Simulation summary

Ba2O7P2 (C2/m, #12), on the lattice of Sr2P2O7 / DFT-LDA / theoretical VBM–CBM gap 4.62 eV
Al2As3Ga (R3, #146) / HSE06 hybrid DFT / theoretical VBM–CBM gap 1.89 eV